{"formula": "La₂MgNbO₆ (lanthanum magnesium niobium oxide)", "sg": "No. 14", "xc": "r²SCAN", "rms vibrational amplitude of Nb in the a direction at 298 K [Å]": 0.059, "rms displacement u_rms of Nb along [010] at T = 298 K [Å]": 0.064, "rms thermal displacement of Nb atoms parallel to c at 298 K [Å]": 0.059, "rms vibrational amplitude of O in the a direction at 298 K [Å]": 0.082, "rms displacement u_rms of O along [010] at T = 298 K [Å]": 0.088, "rms thermal displacement of O atoms parallel to c at 298 K [Å]": 0.083}
{"formula": "KHCO3", "sg": "P21/c", "xc": "r2SCAN+rVV10", "rms vibrational amplitude of K in the a direction at 298 K [Å]": 0.134, "rms displacement u_rms of K along [010] at T = 298 K [Å]": 0.133, "rms thermal displacement of K atoms parallel to c at 298 K [Å]": 0.141, "rms vibrational amplitude of H in the a direction at 298 K [Å]": 0.196, "rms displacement u_rms of H along [010] at T = 298 K [Å]": 0.152, "rms thermal displacement of H atoms parallel to c at 298 K [Å]": 0.155}
{"formula": "LaCu₃S₃ (lanthanum copper sulfide)", "sg": "No. 148", "xc": "r²SCAN", "rms thermal displacement of La atoms parallel to c at 298 K [Å]": 0.085, "√⟨u_⊥c²⟩ of La at 298 K [Å]": 0.085, "rms thermal displacement of Cu atoms parallel to c at 298 K [Å]": 0.123, "√⟨u_⊥c²⟩ of Cu at 298 K [Å]": 0.126, "rms thermal displacement of S atoms parallel to c at 298 K [Å]": 0.094, "√⟨u_⊥c²⟩ of S at 298 K [Å]": 0.090}
{"formula": "GeVO₄", "sg": "No. 65", "xc": "r2SCAN+U", "rms vibrational amplitude of Ge in the a direction at 298 K [Å]": 0.051, "rms displacement u_rms of Ge along [010] at T = 298 K [Å]": 0.059, "rms thermal displacement of Ge atoms parallel to c at 298 K [Å]": 0.049, "rms vibrational amplitude of V in the a direction at 298 K [Å]": 0.054, "rms displacement u_rms of V along [010] at T = 298 K [Å]": 0.061, "rms thermal displacement of V atoms parallel to c at 298 K [Å]": 0.053}